First-principles data

Calculations on BaMn3(PO4)3 (space group Imma) with r2SCAN+U yield an other spins edge below the valence band top of 1.35 eV and an other spins edge above the conduction band bottom of 2.95 eV. Calculations on triclinic Na2TlTiBr6 (space group P1) with r2SCAN+U+rVV10 yield an other spins edge below the valence band top of 0.66 eV and an other spins edge above the conduction band bottom of 0.66 eV. With r2SCAN+U+rVV10, we obtain for triclinic KTl2TiBr6 (space group P-1) an other spins edge below the valence band top of 0.95 eV and an other spins edge above the conduction band bottom of 0.65 eV. Calculations on monoclinic Rb3CeP2S8 (space group P2_1) with r2SCAN+rVV10 yield an other spins edge below the valence band top of 1.00 eV and an other spins edge above the conduction band bottom of 0.37 eV. With r2SCAN+U, we obtain for tetragonal K4CuZn3F12 (space group I4/mmm) an other spins edge below the valence band top of 0.29 eV and an other spins edge above the conduction band bottom of 2.01 eV. With r2SCAN+U, we obtain for orthorhombic Ca2BiMnO6 (space group Cmc2_1) an other spins edge below the valence band top of 0.34 eV and an other spins edge above the conduction band bottom of 0.90 eV. With r2SCAN+rVV10, we obtain for C18H20N4NiO6 (space group P-1) an other spins edge below the valence band top of 0.25 eV and an other spins edge above the conduction band bottom of 0.05 eV. With r2SCAN+rVV10, we obtain for trigonal KNaPaCl6 (space group P-31c) an other spins edge below the valence band top of 3.21 eV and an other spins edge above the conduction band bottom of 0.33 eV. Calculations on triclinic PuC10O2N2H10Cl4 (space group P-1) with r2SCAN+rVV10 yield an other spins edge below the valence band top of 0.40 eV and an other spins edge above the conduction band bottom of 0.28 eV. With r2SCAN, we obtain for triclinic Ba7Ag(BO3)6 (space group P-1) an other spins edge below the valence band top of 0.20 eV and an other spins edge above the conduction band bottom of 0.52 eV. With r2SCAN+U, we obtain for MgVF6 (space group C2) an other spins edge below the valence band top of 2.62 eV and an other spins edge above the conduction band bottom of 0.75 eV. Calculations on monoclinic AuCrI4 (space group C2/c) with r2SCAN+U+rVV10 yield an other spins edge below the valence band top of 0.09 eV and an other spins edge above the conduction band bottom of 1.71 eV. Calculations on monoclinic CsRb2NpBr6 (space group P2_1/c) with r2SCAN+U yield an other spins edge below the valence band top of 1.56 eV and an other spins edge above the conduction band bottom of 0.67 eV. With r2SCAN+U, we obtain for monoclinic Ra2Cu(OH)6 (space group P2_1/c) an other spins edge below the valence band top of 0.80 eV and an other spins edge above the conduction band bottom of 1.33 eV. With r2SCAN+rVV10, we obtain for monoclinic Na2CdUSe4 (space group P2/m) an other spins edge below the valence band top of 1.03 eV and an other spins edge above the conduction band bottom of 0.84 eV. With r2SCAN, we obtain for triclinic Cu6OF11 (space group P1) an other spins edge below the valence band top of 0.09 eV and an other spins edge above the conduction band bottom of 0.71 eV.